{"compound": "CaCuNiGa2", "space_group": "I-4m2", "method": "r²SCAN", "ρ [g cm⁻³]": 5.842, "mean nearest-neighbor separation [Å]": 2.554, "lattice parameter a [Å]": 4.164, "mean Cu-site bond distance (CN = 4) [Å]": 2.387}
{"compound": "Lu2Ni2Te", "space_group": "P-6m2, hexagonal", "method": "GGA-PBEsol", "ρ [g cm⁻³]": 9.640, "mean nearest-neighbor separation [Å]": 2.671, "lattice parameter a [Å]": 3.956, "c-axis length [Å]": 7.561, "mean Lu-site bond distance (CN = 9) [Å]": 2.929}
{"compound": "Zn2PbSnS4", "space_group": "P2/m, monoclinic", "method": "r²SCAN", "ρ [g cm⁻³]": 5.889, "mean nearest-neighbor separation [Å]": 2.663, "lattice parameter a [Å]": 6.653, "unit cell dimension b [Å]": 3.850, "c-axis length [Å]": 6.810, "conventional unit-cell parameter β [°]": 109.0}
{"compound": "LiFeSn2O6", "space_group": "R3, rhombohedral", "method": "HSE06", "remark": "not the ground state", "ρ [g cm⁻³]": 5.924, "mean nearest-neighbor separation [Å]": 2.010, "lattice parameter a [Å]": 5.247, "c-axis length [Å]": 13.97}